Computed values

Task: estimate the r2SCAN+rVV10 result for H2O adsorbed on a full inhibitor layer of CF3COOH (bound by CF3COOH → C2O2F3* + ½ H2; 6.3 per nm²) on bare Ru(0001) (1.57 nm² cell).
Answer: shortest distance from the molecule's O to the surface's Ru 2.14 angstrom, shortest distance from the molecule's H to the surface's O 1.74 angstrom and net Bader charge of the adsorbed molecule 0.12 e

Q: What does r2SCAN+rVV10 give for H2O adsorbed on a full inhibitor layer of acetylacetone (enol) (bound by Hacac + OH* → C5H7O2* + H2O; 2.5 per nm²) on model Ru native oxide: disordered RuO2 overlayer on Ru(0001), 3.8 OH per nm² (simulation cell cross-section 1.57 nm²) (remark: one patch of a glass that a learned potential made)?
A: The shortest distance from the molecule's O to the surface's Ru is 2.15 angstrom, the shortest distance from the molecule's H to the surface's O is 1.48 angstrom, the largest O-H bond stretch on adsorption is 6 % and the net Bader charge of the adsorbed molecule is 0.12 e.